First-principles data

Within r2SCAN+D3(BJ), Mo2Re2S5Te2Se (Pm) is found to have a volumetric mass density of 7.396 g/cm^3, an average nearest-neighbour interatomic distance of 2.440 Å, a cell length a of 5.692 Å, a cell parameter along the b axis of 3.216 Å, a unit-cell edge length c of 12.99 Å and a conventional-cell β of 90.99 °.